a-ZrO2–Ni3Pt interface
functional: r²SCAN
remark: a learned potential made the glass; this method failed a lab check: effective work function on HfO₂
effective work function: 4.556 eV

a-Al2O3–Y3Zr interface
functional: r²SCAN
remark: a learned potential made the glass; this method failed a lab check: effective work function on HfO₂
effective work function: 3.389 eV

crystalline HfTiC2 on amorphous Al2O3 with 7 O/nm² between them
functional: r²SCAN
remark: a learned potential made the glass; this method failed its lab check
effective work function: 3.953 eV

a-ZrO2–crystalline NbAlN2 interface, interfacial oxygen 4.5 nm⁻²
functional: r²SCAN
remark: a learned potential made the glass; this method failed its lab check
effective work function: 4.063 eV

a-ZrO2–crystalline AlRu interface, interfacial oxygen 2 nm⁻²
functional: r²SCAN
remark: a learned potential made the glass; this method failed its lab check
effective work function: 4.226 eV

a-ZrO2–crystalline MoScN2 interface, interfacial oxygen 4.5 nm⁻²
functional: r²SCAN
remark: a learned potential made the glass; this method failed its lab check
effective work function: 4.908 eV

a-HfO2–largely disordered Y3Al interface, interfacial oxygen 4.5 nm⁻²
functional: r²SCAN
remark: a learned potential made the glass; this method failed its lab check
effective work function: 3.340 eV

crystalline VWN2 on amorphous ZrO2
functional: r²SCAN
remark: a learned potential made the glass; this method failed its lab check
effective work function: 3.659 eV